First-principles data

gaseous TaH2Cl (name: chlorodihydridotantalum) was studied in ωB97M-V//ωB97X-D3(BJ) (remark: the singlet is spin-contaminated, so the true gap is probably about twice this), where its ΔE(triplet → singlet) excluding zero-point energy equals 0.21 eV.
Within B2GP-PLYP-D3(BJ)//ωB97X-D3(BJ), the gas-phase dissociative ionization e⁻ + GeMe3(tBu) → GeMe3⁺ + tBu + 2 e⁻ (remark: not checked against measurements) is found to have a 0 K thermochemical limit for the reaction of 9.36 eV.
nitrogen on the oxygen site with added hydrogen near the interface of a-HfO<sub>2</sub> on a-InGaZn<sub>4</sub>O<sub>7</sub> (0.5 Å into the a-InGaZn<sub>4</sub>O<sub>7</sub> from interface 1) was studied in HSE06 (remark: one site in one model; shallow levels aren't counted; the passivant doesn't stay bonded at the defect; a nearby site is lower; a lower state of another sort isn't counted; includes a wider rearrangement of the stack; its depth differs with its charge), where its stable defect charge at E<sub>F</sub> − E<sub>V</sub> = 0, with E<sub>V</sub> that of a-InGaZn<sub>4</sub>O<sub>7</sub> equals 4 e and its equilibrium defect charge in the n-type limit, E<sub>F</sub> = E<sub>C</sub> of amorphous InGaZn<sub>4</sub>O<sub>7</sub> equals 0.00 e.
CH<sub>2</sub>C* dissociation into CH<sub>2</sub>* and C* on Mo(111) was studied in rev-vdW-DF2 (remark: not checked against measurements), where its reaction energy with each species adsorbed separately equals 0.28 eV.
lanthanum-doped Hf<sub>0.5</sub>Zr<sub>0.5</sub>O<sub>2</sub> in the polar Pca2_1 phase, La on 6.25% of cation sites with compensating V_O on 1.56% of O sites ((001) film, in-plane biaxial strain -3%, a single quasi-random Hf<sub>15</sub>Zr<sub>15</sub>La<sub>2</sub>O<sub>63</sub> configuration) was studied in r2SCAN+rVV10, where its average QTAIM atomic charge of La equals 2.13 e, its average QTAIM atomic charge of Hf equals 2.72 e, its average QTAIM atomic charge of Zr equals 2.67 e and its average QTAIM atomic charge of O equals -1.35 e.
Within r2SCAN, a P-for-Ge substitution (P<sub>Ge</sub>) in zinc-blende Ge<sub>0.5</sub>Si<sub>0.5</sub> (modeled as ordered, charge state q = +1) is found to have an isotropic on-site force constant of P of 11.8 eV/Å².
An O atom (bonded to 2 In and 2 Zn; 3.19 Å from the defect) at an O vacancy (charge 0; the missing O was bonded to 2 In and 3 Zn; nearest metals Zn at 1.7 Å, In at 2.0 Å, Zn at 2.2 Å, Zn at 2.6 Å and In at 2.6 Å) in non-crystalline In-Zn oxide of metal composition In:Zn = 1:1 was studied in HSE06 on r2SCAN geometries (remark: such values missed their lab check; a learned potential made the glass), where its NQCC C_Q for ¹⁷O equals -2.53 MHz.
Within ωB97M-V/SMD//B3LYP-D4, the second intermediate in the aqueous cleavage of the Si-Ge bond of SiH2(GeH3)-GeH3 (a cluster model of SiGe) by HF2⁻ with NH4⁺ (3 further explicit waters, etchant at 1 mol/L, its parts already together, associative path; at this point: with the bond broken and a new group on the center) is found to have a Wiberg bond index of the Si–Ge bond to the leaving group of 0.08, a partial charge on the central Si from IAO population analysis of 0.86 e, a charge of the departing Ge atom in the intrinsic atomic orbital basis of -0.28 e and a bond order (Wiberg) of the new Si–F linkage of 0.52.
Within r2SCAN, aluminum in Fm-3m, cubic (constant hydrostatic P = −2 GPa, tension ∥ [111], other σ<sub>ij</sub> relaxed, σ and ε referenced to the state under P alone) is found to have a relative change in volume ΔV/V<sub>0</sub> under 15% tensile strain of 9.3 %.
pseudomorphic Al on Au(100) was studied in PBEsol (remark: the same calculation in r2SCAN+rVV10 missed its lab check on wetting), where its incremental formation energy per atom of layer 1 vs. unstrained bulk metal (negative values indicate wetting) equals -0.28 eV, its energy per atom to add ML 2, referenced to strain-free bulk metal equals -0.16 eV, its energy per atom to add ML 3, referenced to strain-free bulk metal equals 0.05 eV, its areal energy cost of depositing the first monolayer from the bulk metal (negative if favorable) equals -0.55 J/m², its −E<sub>ads</sub> per atom for the first monolayer, relative to free atoms (positive = bound) equals 4.09 eV and its energy of the substrate-capped first monolayer relative to the uncapped overlayer, per film atom equals -0.78 eV.
a Si dangling bond (backed by three N) near the interface of SiO2 on Si3N4 (model 2) (2.4 Å into the a-Si<sub>3</sub>N<sub>4</sub> from interface 2) was studied in TASK (remark: one site in one model; the same calculation in HSE06 missed its lab check), where its (0/-1) charge transition level above the VBM of amorphous Si<sub>3</sub>N<sub>4</sub> equals 2.31 eV.
Within one-shot HSE06 on r2SCAN+rVV10 orbitals and geometries, a free-standing (011) film of 8 cation layers cut from polar orthorhombic (Pca21) Hf0.5Zr0.5O2 (polar axis c, Hf and Zr in alternate planes, with 3 HCl taken up on each face per 37 Å² cell) (remark: not checked against measurements; includes the effect of the field from its faces' net charge; it may have no barrier to the lower form; only metastable) is found to have a slab energy in excess of the bulk crystal and free HCl at 0 K, divided by the total area of both surfaces of 0.144 J/m² and an energy with respect to the bulk monoclinic (P21/c) phase and isolated HCl at 0 K of 108.3 meV per cation.